Calculated properties

Zr3HfCN3 in P4/mmm; MACE-MPA-0 (machine-learned potential); formation energy: -1.61 eV/atom
AlZnPSe in #160; r²SCAN; formation energy: -0.79 eV/atom
Ni3PtV2 in #123; PET-OMat-S (machine-learned potential); formation energy: -0.16 eV/atom
VTe5 in #63; SevenNet-l3i5 (machine-learned potential) (remark: doubtful: it includes the strain energy of another functional's geometry); formation energy: -0.17 eV/atom
ZrSnTi2S8 in #156; r2SCAN+rVV10; formation energy: -1.37 eV/atom
HfZrTi2O8 in P-42m; SevenNet-l3i5 (machine-learned potential); formation energy: -3.11 eV/atom
MoWNbTa in #44; TM (remark: doubtful: it includes the strain energy of another functional's geometry); formation energy: -0.11 eV/atom
Al4GaInAs4P2 in #8; PBEsol; formation energy: -0.39 eV/atom
IrCo3TaW in #160; r²SCAN; formation energy: -0.01 eV/atom
Be4CdSSe4 in #160; HSE06; formation energy: -0.84 eV/atom
SnSSe in #26; rev-vdW-DF2; formation energy: -0.42 eV/atom
TiZnH6 in #166; RPA@r2SCAN; formation energy: 0.41 eV/atom
Au2V in #191; OFR2 (remark: not the ground state; doubtful); formation energy: 0.10 eV/atom
NiLiNa2H6 in #225; PBEsol; formation energy: -0.23 eV/atom
B4NP2As in Pmm2; r2SCAN+SOC; formation energy: -0.19 eV/atom
RhPt2CoFe6 in #99; r²SCAN (remark: doubtful: it includes the strain energy of another functional's geometry); formation energy: -0.18 eV/atom